{"compound": "BiCuO3", "space_group": "No. 62", "system": "(011) surface, outermost layer half a plane of O, subsurface half a plane of Cu, half a plane of O and Bi, from the bulk band edges", "method": "HSE", "electron affinity χ [eV]": 5.4}
{"compound": "Ba2CaSeO6", "space_group": "No. 225", "system": "(111) surface, outermost layer half a plane of Ca, subsurface Ba, from the bulk band edges", "method": "r²SCAN", "electron affinity χ [eV]": 0.0}
{"compound": "Na2BaMg(PO4)2", "space_group": "P-3", "system": "(01-12) surface, ending in O over NaO, from the bulk band edges", "method": "HSE", "electron affinity χ [eV]": 0.7}
{"compound": "Zn3Sb4O6F6", "space_group": "No. 217", "system": "(110) surface, outermost layer Sb, subsurface O2F (out of O2F2) and ZnSb2O2, from the bulk band edges", "method": "HSE", "electron affinity χ [eV]": 2.6}
{"compound": "K4Ge(P2S6)2", "space_group": "C2/c", "system": "(001) surface, ending in KS over 2 S, from the bulk band edges", "method": "r2SCAN+rVV10", "electron affinity χ [eV]": 3.2}
{"compound": "SrZn2F6", "space_group": "No. 162", "system": "(10-10) surface, outermost layer half a plane of SrF2, subsurface Zn, from the bulk band edges", "method": "r²SCAN", "electron affinity χ [eV]": 2.5}
{"compound": "BeGeN2", "space_group": "No. 33", "system": "(110) surface, outermost layer GeN, subsurface GeN and BeN, from the bulk band edges", "method": "HSE", "electron affinity χ [eV]": 1.9}
{"compound": "K3Ho(PO4)2", "space_group": "No. 11", "system": "(001) surface, outermost layer O, subsurface K, from the bulk band edges", "method": "r²SCAN", "remark": "4f levels left out", "electron affinity χ [eV]": -1.4}
{"compound": "SrCaCoF7", "space_group": "No. 62", "system": "(100) surface, outermost layer F, subsurface CaF4, from the bulk band edges", "method": "r2SCAN+U", "electron affinity χ [eV]": 5.7}
{"compound": "ZnBeSe2", "space_group": "No. 33", "system": "(010) surface, outermost layer Se, subsurface ZnBe, pattern: 2 of 2 that end so, from the bulk band edges", "method": "HSE", "electron affinity χ [eV]": 2.7}
{"compound": "Rb2SnTe5", "space_group": "I4/mcm", "system": "(110) surface, ending in half a plane of Rb over Te, from the bulk band edges", "method": "HSE", "electron affinity χ [eV]": 2.3}
{"compound": "(NH4)2NaInF6", "space_group": "No. 225", "system": "(110) surface, outermost layer 2 F, subsurface 2 H, from the bulk band edges", "method": "r²SCAN", "electron affinity χ [eV]": 2.7}
{"compound": "Pb2CdO2Cl2", "space_group": "No. 12", "system": "(20-3) surface, outermost layer Pb, subsurface O, Cl and O, from the bulk band edges", "method": "r2SCAN+rVV10", "electron affinity χ [eV]": 3.1}
{"compound": "Zn2Fe3RhO8", "space_group": "No. 166", "system": "(01-12) surface, outermost layer half a plane of Zn, subsurface 2 O, from the bulk band edges", "method": "r2SCAN+U", "electron affinity χ [eV]": 3.9}
{"compound": "CaZrGeO5", "space_group": "No. 2", "system": "(110) surface, outermost layer 2 O, subsurface O, from the bulk band edges", "method": "r²SCAN", "electron affinity χ [eV]": 2.8}
{"compound": "La3GaOS5", "space_group": "No. 62", "system": "(001) surface, outermost layer S, subsurface GaS, from the bulk band edges", "method": "r²SCAN", "electron affinity χ [eV]": 4.8}